InGa₃S₆ (P3₁) by r²SCAN+rVV10 -> total magnetic moment per atom 0.00 μB per atom
K₂RhO₃ (Immm) by DFT-r2SCAN -> total magnetic moment per atom 0.00 μB per atom
Y₂CrO₆ (Pc) by DFT-r2SCAN -> total magnetic moment per atom 0.00 μB per atom
NiCoO₂ (R3̄m) by r²SCAN+U -> total magnetic moment per atom 0.25 μB per atom
KNaTiF₆ (P312) by DFT-r2SCAN -> total magnetic moment per atom 0.00 μB per atom
In₃SnO₆ (R3̄) by DFT-r2SCAN -> total magnetic moment per atom 0.00 μB per atom
ScPS₄ (Pnna) by r²SCAN+rVV10 -> total magnetic moment per atom 0.00 μB per atom
TiGeNOF₉ (P2₁2₁2₁) by DFT-r2SCAN -> total magnetic moment per atom 0.00 μB per atom
Ta2NbO8 (C2/m) by r²SCANh -> total magnetic moment per atom 0.00 μB per atom
Y10TiB16O3 (P-3m1) by DFT-r2SCAN -> total magnetic moment per atom 0.00 μB per atom
Mg₂ZrAu (P3̄m1) by DFT-r2SCAN (remark: the magnetic order is undecided) -> total magnetic moment per atom 0.00 μB per atom
Cr₂NbO₆ (Pbcn) by r²SCAN+U -> total magnetic moment per atom 0.56 μB per atom
Rb₈Cu₃Pd₉S₁₆ (P2/m) by r²SCAN+rVV10 (remark: the magnetic order is undecided) -> total magnetic moment per atom 0.03 μB per atom
GaAl₃O₆ (P3̄m1) by DFT-r2SCAN -> total magnetic moment per atom 0.00 μB per atom
Ti₃O₅ (Cmc2₁) by r²SCAN+U -> total magnetic moment per atom 0.00 μB per atom
Tc₃CN (P6₃mc) by DFT-r2SCAN -> total magnetic moment per atom 0.00 μB per atom
Nb₄SiC₂ (Cmcm) by DFT-r2SCAN -> total magnetic moment per atom 0.00 μB per atom
Hf(CO₃)₂ (Pa3̄) by r²SCAN+rVV10 -> total magnetic moment per atom 0.00 μB per atom
NiSnSb₂S₆ (P3̄m1) by r²SCAN+rVV10 -> total magnetic moment per atom 0.00 μB per atom
Sr₂MgIn₂N₄ (P2₁/c) by DFT-r2SCAN -> total magnetic moment per atom 0.00 μB per atom
PtC (P312) by r²SCAN+rVV10 (remark: the magnetic order is undecided) -> total magnetic moment per atom 0.17 μB per atom
NaBH₄ (P4₂/nmc) by DFT-r2SCAN -> total magnetic moment per atom 0.00 μB per atom
Fe₂₄AsS₂₃ (P4mm) by DFT-r2SCAN -> total magnetic moment per atom 0.00 μB per atom
MgSb₂S₄ (Pnma) by r²SCAN+rVV10 -> total magnetic moment per atom 0.00 μB per atom